## bare wurtzite ZnO(10-10), reaction H2 → H* + H* (dissociative adsorption), 1.34 nm² surface cell
RPBE//r2SCAN+rVV10 results
remark: not checked against measurements
E_ads before reaction (negative = bound): 0.03 eV
reaction energy referenced to the separated reactants, for the most favorable site found: -0.45 eV